Simulation summary

- tetragonal PbAl<sub>16</sub>Ni<sub>31</sub>Hf<sub>16</sub> (No. 119): DFT-r2SCAN mass per unit volume 9.82 g cm⁻³, energy relative to competing phases 59 meV atom⁻¹, cohesive energy E<sub>c</sub> 5.37 eV per atom, electronic density of states at the Fermi level N(E<sub>F</sub>) 0.70 per eV per atom
- Rb6In2NHS5 (P1): r2SCAN+rVV10 mass per unit volume 3.54 g cm⁻³, energy relative to competing phases 33 meV atom⁻¹, cohesive energy E<sub>c</sub> 3.24 eV per atom
- monoclinic IrCoSi<sub>2</sub> (No. 11): DFT-r2SCAN mass per unit volume 10.01 g cm⁻³, energy relative to competing phases 50 meV atom⁻¹, cohesive energy E<sub>c</sub> 5.85 eV per atom, electronic density of states at the Fermi level N(E<sub>F</sub>) 0.27 per eV per atom
- rhombohedral perovskite AlPrO<sub>3</sub>: DFT-r2SCAN mass per unit volume 6.67 g cm⁻³
- orthorhombic SnIn<sub>2</sub>ZnN<sub>4</sub> (No. 31): r2SCAN+rVV10 mass per unit volume 6.78 g cm⁻³, energy relative to competing phases 6 meV atom⁻¹, cohesive energy E<sub>c</sub> 3.85 eV per atom
- trigonal SnInCuCo<sub>2</sub>Ta<sub>2</sub>HfGe (No. 156): DFT-r2SCAN mass per unit volume 11.02 g cm⁻³, cohesive energy E<sub>c</sub> 5.28 eV per atom
- monoclinic TiHfCa<sub>2</sub>O<sub>6</sub> (No. 14): DFT-r2SCAN mass per unit volume 5.60 g cm⁻³, energy relative to competing phases 15 meV atom⁻¹
- pyrochlore Ti<sub>2</sub>Sm<sub>2</sub>O<sub>7</sub>: DFT-HSE06 mass per unit volume 6.35 g cm⁻³, energy relative to competing phases 24 meV atom⁻¹